Q: What does r2SCAN+D4 give for stishovite (SiO2) (space group P42/mnm) (remark: doubtful: it includes the strain energy of another functional's geometry)?
A: The energy relative to the C2221 phase is 88.57 meV per atom.